Calculated properties

HSE06 ΔSCF on r2SCAN+rVV10 geometries predicts that a surface Zn atom (bonded to 3 O, and to Cl of the adsorbate; 0.1 Å below the adsorbate-free surface's top heavy atom) beside the adsorbed product of the step TiCl3* → TiCl2* + Cl* (earlier: TiCl4 dissociates at its bond to Cl) on pristine (10-10)-oriented slab of wurtzite-phase ZnO (coverage 0.75 per nm²) (remark: its lab check passed, but had no case like this; the product may have lower forms) has a ΔE_B(Zn 2p3/2) relative to the substrate line of 1.02 eV.